{"compound": "Al7Cr3Te14", "space_group": "P-3", "method": "r2SCAN+rVV10", "remark": "the magnetic order is undecided", "net moment [μB/atom]": 0.42}
{"compound": "CdIn2GeN4", "space_group": "I-4", "method": "r2SCAN+rVV10", "net moment [μB/atom]": 0.00}
{"compound": "α-NaFeO2-type SrHfN2", "method": "DFT-r2SCAN", "net moment [μB/atom]": 0.00}
{"compound": "Cs4Mn15S21", "space_group": "C2/m", "method": "DFT-r2SCAN", "net moment [μB/atom]": 0.00}
{"compound": "bismuth arsenide", "space_group": "R3m", "method": "r2SCAN+rVV10", "net moment [μB/atom]": 0.00}
{"compound": "K2ZnO2", "space_group": "I4/mmm", "method": "revTPSS", "net moment [μB/atom]": 0.00}
{"compound": "NiMnF4", "space_group": "P21/c", "method": "r2SCAN+U", "net moment [μB/atom]": 0.50}
{"compound": "NaLi5MgTe4", "space_group": "Cmcm", "method": "r2SCAN+rVV10", "net moment [μB/atom]": 0.00}
{"compound": "Hf2FeCo5B2", "space_group": "P4/mbm", "method": "DFT-r2SCAN", "net moment [μB/atom]": 0.70}
{"compound": "Ac2AsN", "space_group": "P2_1/m", "method": "DFT-r2SCAN", "net moment [μB/atom]": 0.00}
{"compound": "CaZr(PO4)2", "space_group": "Pnma", "method": "DFT-r2SCAN", "net moment [μB/atom]": 0.00}
{"compound": "KSr4Ti2Ta6Ru16Sn8", "space_group": "I4mm", "method": "r2SCAN+rVV10", "net moment [μB/atom]": 0.00}
{"compound": "Cu3O2(O2)", "space_group": "C2/c", "method": "r2SCAN+U+rVV10", "net moment [μB/atom]": 0.00}
{"compound": "In2Se5", "space_group": "C2", "method": "rev-vdW-DF2", "net moment [μB/atom]": 0.00}
{"compound": "LiTlMg2Zn4S8", "space_group": "Pmn2_1", "method": "r2SCAN+rVV10", "net moment [μB/atom]": 0.00}
{"compound": "Ca2Ta2O7", "space_group": "P21", "method": "DFT-r2SCAN", "net moment [μB/atom]": 0.00}